Relaxed structures from a DFT study of a C vacancy near the interface of SiO2 on the polar faces of 4H-SiC (model 3)

They can include metastable forms and reference structures, such as a clean host or a free molecule. Learned potentials proposed many of the starting structures, and made any amorphous part.

A periodic cell (C90H8O62Si119, charge -2), relaxed in HSE06:
279
Lattice="11.0972 0 0 -0.4268 11.089 0 -0.2774 0.1456 26.3739" pbc="T T T"
C 4.131 4.502 0.609
C 3.29 7.491 0.589
C 8.049 0.799 0.671
C 5.043 1.535 0.702
C 10.146 3.021 0.735
C 7.147 3.77 0.68
C 5.525 9.653 0.677
C 0.052 0.061 0.751
C 1.97 2.19 0.753
C 1.169 5.228 0.75
C 9.316 5.973 0.789
C 6.329 6.716 0.757
C 0.349 8.179 0.795
C 8.531 8.988 0.813
C 2.426 10.419 0.83
Si 3.726 2.758 1.25
Si 9.788 1.274 1.289
Si 6.75 2.034 1.321
Si 8.865 4.251 1.331
Si 5.862 4.99 1.311
Si 2.878 5.747 1.278
Si 8.049 7.21 1.349
Si 5.029 7.948 1.307
Si 4.201 10.894 1.288
Si 0.742 3.505 1.353
Si -0.088 6.463 1.381
Si 2.044 8.666 1.381
Si 10.247 9.452 1.42
Si 7.195 10.192 1.369
Si 1.64 0.551 1.629
C 9.747 1.285 3.201
C 6.745 2.029 3.197
C 3.736 2.769 3.163
C 0.764 3.507 3.234
C 8.872 4.244 3.215
C 5.876 4.986 3.188
C 2.901 5.739 3.175
C 8.04 7.22 3.221
C 5.029 7.949 3.189
C 7.187 10.175 3.228
C 4.185 10.897 3.19
C -0.077 6.467 3.255
C 2.057 8.674 3.256
C 10.196 9.434 3.285
C 1.629 0.55 3.412
Si 8.456 2.517 3.846
Si 5.451 3.262 3.825
Si 2.476 4.011 3.841
Si 7.593 5.482 3.842
Si 4.602 6.221 3.832
Si 6.752 8.442 3.837
Si 6.318 0.304 3.851
Si 3.36 1.056 3.893
Si 0.329 1.803 3.92
Si 10.583 4.745 3.874
Si 1.631 6.953 3.885
Si 9.747 7.703 3.89
Si 3.76 9.178 3.861
Si 8.899 10.661 3.882
Si 0.788 9.892 3.959
C 6.318 0.3 5.731
C 8.453 2.52 5.733
C 5.457 3.26 5.71
C 2.482 4.013 5.731
C 7.596 5.482 5.726
C 4.611 6.223 5.708
C 6.764 8.441 5.701
C 3.762 9.183 5.735
C 3.344 1.054 5.764
C 0.339 1.801 5.789
C 10.592 4.75 5.757
C 1.637 6.961 5.767
C 9.745 7.701 5.769
C 0.785 9.907 5.82
C 8.893 10.657 5.763
Si 5.057 7.95 6.332
Si 1.628 0.561 6.417
Si 9.731 1.295 6.394
Si 6.736 2.028 6.355
Si 3.756 2.78 6.378
Si 0.78 3.53 6.403
Si 8.881 4.253 6.366
Si 5.88 4.989 6.352
Si 2.919 5.737 6.397
Si -0.068 6.476 6.408
Si 8.028 7.208 6.37
Si 2.077 8.675 6.435
Si 10.169 9.42 6.428
Si 7.177 10.153 6.371
Si 4.185 10.899 6.386
C 6.729 2.024 8.224
C 3.742 2.773 8.245
C 8.887 4.258 8.234
C 5.872 4.984 8.218
C 8.037 7.205 8.238
C 5.096 7.959 8.15
C 7.177 10.149 8.243
C 4.168 10.897 8.247
C 1.613 0.566 8.297
C 9.729 1.294 8.259
C 0.784 3.538 8.283
C 2.925 5.742 8.27
C -0.059 6.487 8.288
C 2.082 8.682 8.309
C 10.172 9.421 8.307
Si 7.164 3.762 8.837
Si 10.999 0.065 8.936
Si 8.014 0.785 8.86
Si 5.008 1.532 8.876
Si 2.05 2.293 8.932
Si 10.164 3.02 8.883
Si 4.164 4.488 8.905
Si 1.232 5.272 8.94
Si 9.321 5.992 8.887
Si 6.314 6.72 8.867
Si 3.46 7.479 8.94
Si 8.455 8.916 8.918
Si 5.451 9.653 8.882
Si 2.467 10.411 8.938
Si 0.384 8.205 8.969
C 7.981 0.754 10.72
C 7.166 3.748 10.693
C 6.236 6.703 10.707
C 5.363 9.607 10.729
C 10.963 0.072 10.836
C 4.985 1.521 10.75
C 2.027 2.309 10.834
C 10.157 3.008 10.755
C 4.15 4.42 10.779
C 1.235 5.297 10.835
C 9.318 6 10.762
C 8.442 8.897 10.815
C 2.415 10.48 10.816
C 0.399 8.225 10.879
Si 6.707 2.015 11.263
Si 8.878 4.26 11.299
Si 5.855 4.995 11.276
Si 4.393 7.758 11.257
Si 7.074 10.093 11.342
Si 1.577 0.584 11.442
Si 9.642 1.295 11.411
Si 0.758 3.559 11.419
Si 7.937 7.153 11.391
Si 4.157 10.867 11.367
Si 3.753 2.758 11.468
Si -0.064 6.506 11.462
Si 10.152 9.432 11.5
Si 2.988 5.721 11.575
Si 2.155 8.757 11.588
C 6.685 1.995 13.074
C 8.883 4.264 13.126
C 5.813 4.986 13.098
C 4.9 7.863 13.221
C 7.083 10.101 13.218
C 1.56 0.598 13.332
C 9.57 1.303 13.333
C 0.678 3.526 13.303
C 7.964 7.107 13.319
C 4.147 10.875 13.268
C -0.098 6.505 13.381
C 3.765 2.77 13.46
C 2.006 8.759 13.533
C 10.106 9.466 13.455
C 2.816 5.634 13.551
Si 6.28 0.325 13.737
Si 6.628 8.334 13.74
Si 0.194 1.802 13.83
Si 8.247 2.66 13.831
Si 7.49 5.273 13.841
Si 3.323 1.013 13.914
Si 5.615 3.303 13.861
Si 10.49 4.779 13.877
Si 4.587 6.144 13.853
Si 8.721 10.652 13.943
Si 9.646 7.691 13.974
Si 3.801 9.149 13.967
Si 2.355 3.901 14.073
Si 1.608 7.001 14.064
Si 0.739 10.004 14.089
C 7.132 3.733 15.076
O 6.416 0.547 15.363
O 0.022 1.859 15.448
O 6.646 8.261 15.384
O 3.358 0.828 15.547
O 10.23 4.872 15.527
O 4.888 5.914 15.471
H 9.612 7.665 15.459
O 4.186 9.151 15.616
O 8.428 10.674 15.591
O 1.999 3.588 15.711
O 1.673 7.174 15.724
O 0.899 10.278 15.75
H 7.135 3.73 16.16
Si 5.532 8.738 16.443
Si 7.084 11.084 16.403
Si 0.941 2.621 16.52
Si 2.325 0.169 16.592
Si 4.725 6.049 17.047
Si 10.513 4.883 17.106
O 6.302 9.928 17.246
Si 1.85 6.729 17.253
O 7.883 1.174 17.439
O 1.628 1.432 17.36
O -0.08 3.4 17.513
O 3.195 5.892 17.492
O 5.239 7.528 17.485
O 0.621 5.797 17.608
O 5.509 4.864 17.81
O 2.668 10.541 17.817
O 9.324 5.522 18.021
O 1.819 7.829 18.451
Si 7.595 1.639 18.927
O 7.036 3.153 19.005
Si 5.734 4.092 19.195
Si 9.626 6.283 19.437
Si 2.566 10.535 19.419
O 10.502 7.663 19.454
O 4.476 3.169 19.638
O 6.522 0.668 19.674
Si 0.91 8.214 19.736
O 8.989 1.563 19.756
O 3.828 9.627 19.912
O 1.159 9.823 19.868
O 8.176 6.696 20.003
O 3.06 0.937 20.076
O 6.01 5.195 20.346
O 10.4 5.191 20.369
O 5.864 7.853 20.507
Si 3.852 2.176 20.761
Si 6.775 6.548 20.775
Si 4.772 8.932 21.02
O 1.347 7.624 21.197
Si 6.282 0.592 21.281
Si 9.059 1.661 21.357
O 5.032 1.531 21.668
O 5.589 10.15 21.732
O 2.938 3.052 21.761
O 9.445 3.153 21.785
Si 10.358 4.477 21.81
O 10.127 0.638 21.995
O 7.609 1.224 21.96
O 3.809 8.137 22.035
O 2.796 5.704 22.098
Si 2.472 7.281 22.307
O 0.704 4.141 22.426
O 7.119 6.388 22.354
Si 2.304 4.256 22.625
O 9.629 5.499 22.804
O 8.786 9.632 23.271
Si 8.248 5.991 23.426
Si 9.518 11.065 23.45
O 2.041 7.601 23.871
O -0.111 11.065 24.119
O 2.711 4.195 24.205
O 8.684 7.276 24.279
Si 8.091 8.741 24.429
O 9.028 0.828 24.457
O 7.726 4.939 24.502
O 6.485 8.641 24.527
O 5.27 4.101 24.623
O 7.168 2.443 24.664
O 3.995 9.1 24.687
O 5.969 11.116 24.677
O 4.091 6.395 24.759
Si 3.92 4.817 25.121
Si 3.195 7.728 25.063
Si 7.603 1.003 25.2
Si 6.754 3.877 25.211
Si 5.409 9.682 25.206
Si 0.836 0.41 25.58
O 1.378 1.979 25.723
O 8.578 9.414 25.801
O 1.758 10.567 25.795
H 4.771 1.666 25.979
H 9.905 3.189 26.012
H 0.835 5.365 26.027
H 6.07 6.86 26.038
H 9.079 6.132 26.075
H 0.068 8.336 26.073

A periodic cell (C181H16O124Si238, charge +2), relaxed in HSE06:
559
Lattice="10.6704 11.089 0 -11.524 11.089 0 -0.2774 0.1456 26.3739" pbc="T T T"
C 4.116 4.495 0.612
C 3.271 7.485 0.594
C 3.689 15.585 0.612
C 2.844 18.575 0.595
C -0.971 3.015 0.741
C -5.593 9.647 0.689
C 5.504 9.647 0.687
C -3.494 11.878 0.681
C 7.603 11.879 0.68
C -6.498 12.616 0.711
C 4.599 12.617 0.709
C -1.397 14.102 0.739
C -4.393 14.854 0.684
C 6.704 14.855 0.685
C 0.035 0.056 0.757
C 1.953 2.184 0.757
C 1.15 5.222 0.755
C -1.805 5.97 0.802
C -4.79 6.711 0.771
C 6.308 6.71 0.77
C 0.33 8.174 0.802
C -2.589 8.98 0.823
C 8.509 8.98 0.82
C -8.689 10.414 0.841
C 2.408 10.414 0.841
C -0.392 11.144 0.758
C 1.527 13.272 0.757
C 0.724 16.311 0.754
C -2.231 17.058 0.799
C -0.096 19.263 0.8
Si -7.814 13.841 1.24
Si 3.283 13.843 1.24
Si 0.723 3.498 1.344
Si -2.254 4.245 1.325
Si 2.862 5.741 1.265
Si -6.091 7.942 1.306
Si 5.007 7.943 1.301
Si -6.914 10.885 1.287
Si 4.184 10.887 1.284
Si -1.756 12.354 1.28
Si 9.342 12.354 1.28
Si -4.789 13.117 1.312
Si 6.308 13.119 1.312
Si 0.296 14.588 1.343
Si -2.679 15.333 1.324
Si -5.68 16.07 1.303
Si 5.415 16.072 1.306
Si 2.435 16.831 1.269
Si -3.498 18.295 1.35
Si -0.11 6.457 1.372
Si -3.074 7.206 1.354
Si 2.026 8.66 1.374
Si -0.872 9.448 1.411
Si -3.926 10.184 1.371
Si 7.173 10.184 1.368
Si -0.535 17.546 1.372
Si 1.6 19.749 1.377
Si -1.298 20.536 1.41
Si -9.902 11.634 1.628
Si 1.194 11.635 1.628
C 0.744 3.5 3.239
C -2.246 4.238 3.222
C 2.882 5.731 3.183
C -3.085 7.217 3.24
C -6.092 7.942 3.205
C 5.007 7.942 3.203
C -3.933 10.163 3.246
C 7.164 10.164 3.244
C -6.932 10.889 3.205
C 4.166 10.89 3.202
C -1.797 12.365 3.207
C 9.3 12.366 3.206
C -4.799 13.111 3.204
C 6.298 13.112 3.204
C -7.805 13.851 3.172
C 3.292 13.852 3.17
C 0.317 14.588 3.237
C -2.672 15.326 3.221
C -5.668 16.069 3.198
C 5.428 16.07 3.199
C 2.455 16.821 3.183
C -3.51 18.305 3.237
C -0.101 6.46 3.259
C 2.037 8.667 3.267
C -0.923 9.426 3.292
C -0.527 17.549 3.257
C 1.611 19.756 3.266
C -1.349 20.516 3.289
C -9.912 11.633 3.42
C 1.185 11.633 3.421
Si 2.456 4.001 3.823
Si -3.526 5.476 3.836
Si 4.583 6.214 3.82
Si -4.379 8.433 3.849
Si 6.723 8.434 3.839
Si -5.226 11.386 3.846
Si 5.873 11.39 3.842
Si -3.087 13.598 3.835
Si 8.01 13.599 3.835
Si -6.09 14.343 3.815
Si 5.006 14.347 3.817
Si 2.029 15.093 3.827
Si -3.949 16.564 3.832
Si 4.153 17.306 3.831
Si 0.308 1.794 3.907
Si -0.537 4.736 3.859
Si 1.606 6.944 3.862
Si -1.376 7.697 3.878
Si -7.357 9.17 3.862
Si 3.741 9.173 3.851
Si 0.764 9.887 3.942
Si -2.222 10.654 3.873
Si 8.879 10.654 3.87
Si -8.182 12.137 3.886
Si 2.915 12.141 3.883
Si -0.12 12.884 3.906
Si -0.961 15.826 3.859
Si 1.182 18.034 3.87
Si -1.799 18.786 3.877
Si 0.339 20.975 3.945
C 2.461 4.001 5.738
C -3.522 5.476 5.736
C 4.587 6.216 5.727
C -4.378 8.428 5.745
C 6.725 8.43 5.74
C -5.224 11.383 5.743
C 5.873 11.385 5.74
C -3.088 13.6 5.737
C 8.008 13.602 5.737
C -6.083 14.344 5.719
C 5.013 14.347 5.72
C 2.033 15.091 5.733
C -3.947 16.564 5.733
C 4.157 17.307 5.73
C 0.319 1.79 5.79
C -0.527 4.741 5.757
C 1.61 6.951 5.766
C -1.379 7.696 5.773
C -7.36 9.175 5.759
C 3.74 9.176 5.756
C 0.76 9.902 5.826
C -2.229 10.647 5.768
C 8.868 10.649 5.766
C -8.196 12.135 5.775
C 2.901 12.137 5.773
C -0.108 12.877 5.789
C -0.953 15.829 5.755
C 1.183 18.041 5.765
C -1.805 18.785 5.77
C 0.333 20.991 5.821
Si 2.888 5.719 6.343
Si 5.021 7.938 6.33
Si -4.8 13.108 6.344
Si 6.295 13.115 6.343
Si -5.654 16.067 6.336
Si 5.435 16.075 6.345
Si 0.753 3.514 6.38
Si -2.238 4.244 6.351
Si -0.103 6.464 6.38
Si -3.094 7.2 6.363
Si -6.086 7.936 6.368
Si 2.042 8.671 6.379
Si -0.959 9.414 6.408
Si -3.943 10.147 6.367
Si 7.158 10.154 6.361
Si -6.926 10.893 6.38
Si 4.172 10.903 6.371
Si -9.914 11.642 6.401
Si 1.184 11.648 6.399
Si -1.812 12.373 6.38
Si 9.285 12.375 6.379
Si -7.781 13.859 6.363
Si 3.313 13.868 6.363
Si 0.331 14.605 6.381
Si -2.659 15.33 6.35
Si 2.459 16.812 6.372
Si -0.521 17.554 6.384
Si -3.511 18.287 6.357
Si 1.613 19.759 6.407
Si -1.38 20.505 6.408
C -2.226 4.249 8.237
C -4.804 13.106 8.23
C 6.293 13.109 8.229
C 3.305 13.863 8.248
C -2.652 15.336 8.235
C -5.661 16.071 8.229
C 5.434 16.075 8.234
C -3.509 18.291 8.245
C 0.764 3.518 8.276
C 2.886 5.723 8.278
C -0.09 6.476 8.279
C -3.084 7.203 8.251
C -6.089 7.934 8.259
C 5.029 7.939 8.252
C 2.038 8.677 8.316
C -0.949 9.418 8.305
C -3.939 10.139 8.258
C 7.157 10.142 8.253
C -6.935 10.892 8.265
C 4.162 10.895 8.26
C -9.919 11.645 8.298
C 1.179 11.643 8.299
C -1.807 12.368 8.258
C 9.29 12.371 8.258
C -7.791 13.864 8.251
C 0.334 14.603 8.273
C 2.454 16.814 8.264
C -0.517 17.565 8.277
C 1.607 19.765 8.299
C -1.38 20.509 8.301
Si 3.329 7.444 8.739
Si -3.944 3.756 8.828
Si -4.362 14.835 8.825
Si -5.201 17.788 8.845
Si 2.04 2.28 8.914
Si -0.954 3.004 8.867
Si 4.164 4.479 8.874
Si 1.169 5.239 8.902
Si -1.805 5.978 8.876
Si -4.792 6.713 8.863
Si 0.318 8.191 8.936
Si -2.657 8.913 8.916
Si -5.653 9.656 8.881
Si 5.45 9.676 8.864
Si -8.64 10.401 8.914
Si 2.462 10.418 8.904
Si -0.537 11.148 8.925
Si 10.562 11.147 8.926
Si -3.515 11.868 8.857
Si 7.582 11.876 8.853
Si -6.519 12.622 8.865
Si 4.577 12.635 8.863
Si 1.614 13.377 8.913
Si -1.376 14.091 8.869
Si 3.723 15.582 8.883
Si 0.754 16.33 8.909
Si -2.22 17.066 8.872
Si 2.878 18.528 8.92
Si -0.097 19.285 8.942
Si -3.078 20.005 8.911
C -0.952 2.996 10.748
C -3.939 3.755 10.691
C -4.781 6.716 10.74
C 5.418 9.646 10.749
C -3.523 11.857 10.729
C 7.568 11.855 10.726
C 4.562 12.625 10.748
C -1.378 14.081 10.748
C -4.365 14.843 10.69
C -5.227 17.796 10.722
C -0.119 0.066 10.837
C 4.146 4.504 10.771
C 1.18 5.264 10.805
C -1.778 5.985 10.763
C -2.638 8.901 10.832
C -5.656 9.651 10.766
C -8.645 10.408 10.809
C 2.463 10.401 10.803
C -0.543 11.154 10.839
C -6.533 12.63 10.751
C -9.481 13.382 10.825
C 1.618 13.378 10.823
C 3.713 15.58 10.776
C 0.745 16.332 10.809
C -2.214 17.072 10.757
C 2.868 18.523 10.829
C -3.075 19.992 10.825
C 0.347 8.197 10.859
C -0.094 19.3 10.862
Si -2.225 4.247 11.303
Si -5.228 4.988 11.297
Si -4.803 13.108 11.275
Si 6.291 13.115 11.274
Si -2.644 15.335 11.301
Si -5.64 16.063 11.303
Si 0.731 3.501 11.414
Si -3.081 7.157 11.435
Si -6.078 7.919 11.386
Si 5.083 7.936 11.388
Si -3.947 10.139 11.383
Si 7.161 10.138 11.38
Si -6.929 10.89 11.389
Si 4.173 10.91 11.393
Si -9.922 11.645 11.437
Si 1.161 11.667 11.442
Si -1.865 12.387 11.424
Si 9.236 12.379 11.424
Si 0.306 14.61 11.408
Si -3.493 18.251 11.431
Si 2.84 5.575 11.536
Si -0.105 6.475 11.476
Si -9.05 8.698 11.49
Si -0.965 9.453 11.523
Si -7.77 13.851 11.476
Si 3.332 13.876 11.467
Si 2.441 16.795 11.474
Si -0.515 17.57 11.461
Si -1.374 20.527 11.511
Si 1.95 8.799 11.554
C -2.196 4.258 13.121
C -5.246 4.992 13.109
C -4.812 13.089 13.082
C 6.282 13.089 13.08
C -2.621 15.348 13.12
C -5.672 16.079 13.109
C 4.993 7.877 13.229
C 7.128 10.109 13.247
C 0.701 3.524 13.286
C -6.073 7.884 13.256
C -3.96 10.112 13.254
C -6.909 10.888 13.27
C 4.186 10.891 13.266
C -9.924 11.685 13.317
C 1.174 11.687 13.317
C -1.919 12.397 13.347
C 9.174 12.393 13.346
C 0.277 14.616 13.285
C -3.507 18.197 13.345
C 2.859 5.682 13.427
C -0.069 6.492 13.385
C -3.075 7.109 13.357
C -9.019 8.73 13.422
C 2.078 8.725 13.424
C -7.732 13.875 13.446
C 3.365 13.878 13.443
C 2.432 16.772 13.431
C -0.495 17.584 13.379
C -0.948 9.466 13.475
C -1.375 20.554 13.467
Si 0.228 1.795 13.839
Si -2.824 2.66 13.85
Si -4.364 8.354 13.837
Si 6.74 8.355 13.819
Si -5.202 11.425 13.769
Si 5.896 11.432 13.767
Si -0.198 12.901 13.838
Si -3.247 13.75 13.847
Si -0.601 4.76 13.892
Si -3.57 5.267 13.87
Si 4.634 6.13 13.857
Si -8.169 12.109 13.918
Si 2.929 12.128 13.917
Si -5.874 14.389 13.882
Si 5.217 14.398 13.877
Si -1.016 15.858 13.887
Si -3.988 16.354 13.87
Si 4.202 17.232 13.859
Si 2.375 3.89 14.046
Si 1.632 6.999 14.041
Si -1.398 7.689 14.016
Si -7.243 9.164 13.959
Si 3.853 9.181 13.955
Si -2.332 10.671 13.996
Si 8.773 10.662 13.989
Si 1.956 15.013 14.036
Si 1.221 18.095 14.036
Si -1.814 18.778 14.006
Si -10.293 9.998 14.065
Si 0.782 10.022 14.078
C -3.941 3.733 15.088
C -4.366 14.826 15.089
O 0.073 1.888 15.445
O 6.669 8.226 15.432
O 6.024 11.644 15.377
O -5.065 11.657 15.378
O -0.339 12.96 15.446
O -0.914 4.831 15.513
O -6.236 5.934 15.463
O 4.833 5.936 15.459
H -1.403 7.663 15.496
O -4.39 8.253 15.458
O -8.112 11.938 15.537
O 2.993 11.927 15.531
O -1.334 15.923 15.51
H -1.854 18.748 15.486
O -6.863 9.147 15.583
O 4.222 9.138 15.571
O -2.642 10.678 15.624
O 8.447 10.663 15.615
O 2.041 3.637 15.666
O 1.792 7.216 15.659
O -10.092 10.258 15.703
O 1.015 10.251 15.708
O 1.617 14.725 15.66
O 1.342 18.307 15.667
H -3.941 3.728 16.173
H -4.36 14.818 16.173
Si 7.109 11.094 16.445
Si 0.997 2.655 16.52
Si -5.546 8.741 16.483
Si 5.539 8.732 16.477
Si -3.987 11.104 16.451
Si 0.58 13.747 16.513
Si -9.135 11.262 16.595
Si 1.971 11.267 16.599
Si -0.602 4.897 17.101
Si 4.696 6.031 17.064
Si -1.019 15.983 17.099
Si 4.282 17.131 17.062
Si 1.859 6.769 17.224
O 6.298 9.93 17.248
Si 1.435 17.857 17.223
O -4.799 9.949 17.262
O -9.835 12.543 17.324
O 1.274 12.547 17.323
O 0.57 5.901 17.447
O 0 3.45 17.506
O 3.16 5.865 17.466
O -5.886 7.528 17.488
O 5.195 7.521 17.481
O -3.606 12.284 17.459
O 7.489 12.267 17.459
O -0.43 14.529 17.498
O 0.159 16.97 17.469
O 2.745 16.966 17.462
O -8.388 10.54 17.81
O 2.719 10.539 17.81
O -6.028 15.935 17.778
O 5.076 15.943 17.785
O -1.776 5.505 18.033
O -2.198 16.592 18.025
O 1.831 7.851 18.415
O 1.401 18.937 18.42
Si 7.182 12.744 18.953
Si -3.913 12.752 18.955
O -4.483 14.261 18.98
O 6.613 14.253 18.971
Si -5.793 15.182 19.192
Si 5.309 15.183 19.192
O -0.576 7.651 19.422
Si -8.514 10.535 19.428
Si 2.588 10.538 19.429
Si -1.898 17.367 19.45
O -1.006 18.736 19.425
Si -1.472 6.284 19.456
O -7.048 14.259 19.622
O 4.053 14.261 19.623
Si 0.918 8.223 19.722
O -4.986 11.77 19.678
O 6.109 11.764 19.678
Si 0.49 19.308 19.723
O -9.934 9.828 19.834
O 1.166 9.832 19.829
O -2.521 12.688 19.775
O 8.575 12.682 19.771
O -7.259 9.622 19.911
O 3.838 9.621 19.914
O -2.917 6.71 20.009
O -3.348 17.789 19.997
O -8.458 12.032 20.056
O 2.643 12.035 20.055
O -5.083 5.209 20.32
O -5.526 16.308 20.312
O -0.687 5.187 20.365
O -1.12 16.268 20.362
O -5.231 7.857 20.511
O 5.873 7.864 20.508
Si -4.32 6.554 20.784
Si -7.672 13.27 20.757
Si 3.428 13.274 20.758
Si -4.747 17.644 20.778
Si -6.319 8.936 21.035
Si 4.781 8.937 21.037
O 1.371 7.629 21.167
O 0.939 18.715 21.171
Si -5.238 11.688 21.289
Si 5.859 11.689 21.29
Si -2.462 12.765 21.383
Si 8.636 12.766 21.379
O -5.504 10.158 21.736
O 5.592 10.16 21.741
O -6.492 12.627 21.66
O 4.606 12.628 21.662
O -8.589 14.147 21.748
O 2.51 14.149 21.749
O -1.657 3.17 21.807
Si -0.735 4.486 21.82
O -2.082 14.256 21.818
Si -1.162 15.574 21.82
O -7.287 8.148 22.048
O 3.816 8.141 22.047
O -1.403 11.727 22.008
O 9.695 11.731 22.008
O -3.916 12.326 21.97
O 7.182 12.328 21.968
O 2.801 5.706 22.097
O 2.377 16.798 22.099
Si 2.477 7.282 22.299
Si 2.047 18.372 22.302
O 0.706 4.146 22.431
O -3.983 6.373 22.36
O 0.281 15.238 22.429
O -4.408 17.459 22.353
Si 2.305 4.258 22.619
Si 1.879 15.35 22.62
O -1.459 5.53 22.794
O -1.885 16.62 22.793
O -2.335 9.625 23.281
O 8.762 9.628 23.279
Si -2.846 5.986 23.43
Si -3.273 17.075 23.426
Si -1.594 11.054 23.455
Si 9.504 11.056 23.454
O 2.029 7.599 23.862
O 1.601 18.689 23.865
O -11.223 11.044 24.127
O -0.126 11.041 24.127
O 2.708 4.19 24.203
O 2.282 15.279 24.204
O -2.434 7.266 24.305
O -2.863 18.356 24.301
Si -3.026 8.732 24.438
Si -3.453 19.823 24.434
O -3.346 4.916 24.503
O -4.631 8.629 24.548
O 6.466 8.629 24.544
O -2.502 11.906 24.475
O 8.595 11.909 24.474
O -3.777 16.007 24.5
O -6.253 15.205 24.627
O 4.845 15.208 24.626
O -7.127 9.106 24.702
O 3.97 9.105 24.701
O -5.144 11.108 24.688
O 5.954 11.108 24.687
O -4.375 13.52 24.679
O 6.719 13.52 24.679
O 4.079 6.399 24.774
O 3.652 17.49 24.775
Si 3.912 4.816 25.111
Si -7.923 7.729 25.056
Si 3.175 7.728 25.053
Si 3.485 15.907 25.112
Si -5.707 9.675 25.207
Si 5.39 9.676 25.204
Si -3.934 12.08 25.2
Si 7.164 12.081 25.199
Si -4.77 14.965 25.202
Si 6.326 14.966 25.203
Si -10.702 11.489 25.575
Si 0.395 11.488 25.576
O 1.363 1.97 25.733
O 0.937 13.056 25.734
O -2.538 9.407 25.816
O 8.558 9.409 25.813
O -9.355 10.558 25.809
O 1.741 10.555 25.809
H -1.213 3.184 26.017
H 0.817 5.358 26.031
H 6.05 6.859 26.049
H -6.769 12.744 25.986
H 4.329 12.746 25.985
H -1.64 14.27 26.016
H 0.392 16.448 26.03
H -2.054 6.136 26.086
H -5.048 6.86 26.051
H 0.05 8.331 26.079
H -2.479 17.223 26.084
H -0.374 19.42 26.077
